Computed values

## cubic nickel monoaluminide in Pm-3m, vacancy-mediated indium diffusion, on the Al sublattice, in a pair with one Al vacancy
RPBE on r²SCAN geometries results
remark: not checked against measurements
solute–vacancy binding energy (positive = attractive): 0.39 eV